First-principles data

According to r2SCAN+rVV10, one He atom on free-standing monolayer 1H-MoS2 with a vacancy of one Mo and all its six S neighbours (physisorbed) has a d⊥ from the sheet midplane of 3.45 Å, a distance to the centre of the defect measured parallel to the sheet of 0.06 Å, a net atomic charge of He from Bader analysis of -0.01 e, a minimum guest-to-sheet helium–sulfur distance r_min of 3.83 Å, a minimum guest-to-sheet helium–molybdenum distance r_min of 4.59 Å and a maximum displacement magnitude u_max among sheet atoms of 0.00 Å.

At the RPBE//rev-vdW-DF2 level, HI* → H* + I* on CH2CHCH2-precovered Ru(0001) (2.9 CH2CHCH2/nm²) (periodic surface cell of 1.02 square nanometres) (remark: any barrier to entering the layer is left out) shows a transition-state energy relative to the gas-phase reactant of 0.24 eV.